Computed values

Crystal; System; Method; Remark; Closest molybdenum–sulfur distance, charge state +6 [angstrom]; Closest molybdenum–sulfur distance, charge state +4 [angstrom]; Closest molybdenum–sulfur distance, charge state +3 [angstrom]; Closest molybdenum–sulfur distance, charge state -1 [angstrom]; Closest molybdenum–sulfur distance, charge state -2 [angstrom]; Closest molybdenum–sulfur distance, charge state -3 [angstrom]
stibnite antimony trisulfide; molybdenum interstitial (Moᵢ); r²SCAN+rVV10; this charge state isn't settled; 2.17; 2.27; 2.44; 2.30; 2.42; 2.46